Calculated properties

According to DFT-r2SCAN, a (0001)-oriented Nb₁₂KC₈Se₈ surface in P3̄m1 has a surface energy of 0.2 J/m2.